Ti2VSb (space group Ama2, no. 40); r²SCAN; titanium 3d density of states at the Fermi energy per eV per titanium atom 1.25; vanadium 3d density of states at the Fermi energy per eV per vanadium atom 1.09; antimony 5s density of states at the Fermi energy per eV per antimony atom 0.013; antimony 5p density of states at the Fermi energy per eV per antimony atom 0.11
AlPoCl (space group Pnnm, no. 58); r2SCAN + spin-orbit coupling; valence-band spin-splitting energy 0.00 meV; coefficient α of the SOC-induced valence-band spin splitting 0.00 eV Å; CB spin splitting 0.00 meV; conduction-band spin-splitting coefficient α 0.00 eV Å
HfAu6Zn6 (space group P6/mmm, no. 191); r²SCAN; K0 119 GPa
CaMnCoSi2 (space group I-4m2, no. 119); r²SCAN; electronic DOS at the Fermi energy 0.32 per eV per atom
V2GaN (space group R3m, no. 160); r²SCAN; Drude plasma frequency 3.39 eV; Fermi-surface rms average of vF 2.86 ×10⁵ m/s; ρ·λ 13.4 ×10⁻¹⁶ Ω m²; smallest principal plasma frequency 2.11 eV; max. plasma freq. 3.87 eV; ρλ along the most favorable axis 10.9 ×10⁻¹⁶ Ω m²
Ba2LuAg5S6 (space group C2/m, no. 12); r²SCAN; Lu quadrupolar coupling magnitude 579 MHz; highest-frequency Lu NQR line 123 MHz
SrPtIn (space group P-62m); r²SCAN; reflectance trough wavelength 450 nm; reflectance at the local minimum of the reflection spectrum 38 %
Rb3TaF7 (space group Cm, no. 8); r²SCAN; V/N 19 A^3/atom
Mn3Ti(PO4)4 (space group Pm); r2SCAN+U; pressure derivative of the band gap -40.1 meV/GPa; calculated ∂Eg/∂(ln V) 1.91 eV; calculated hydrostatic deformation potential of the lowest direct gap (dE/d ln V) 2.17 eV; volume dependence of the magnetic moment, ∂ln m/∂ln V 0.12; bulk modulus B 47.5 GPa
TlY(BO3)2 (space group R-3); r²SCAN; ΔE(VB1–VB2) 0.34 eV
AgCuAs2Se4 (space group Fmm2); r2SCAN+rVV10; CIE 1976 lightness 80; color coordinate a* 2; color parameter b* 8; C* 8
Li4DyY3S8 (space group R-3m, no. 166); r²SCAN; Dy–S nearest-neighbor distance 2.73 Å; Li–S nearest-neighbor distance 2.73 Å; Y–S nearest-neighbor distance 2.73 Å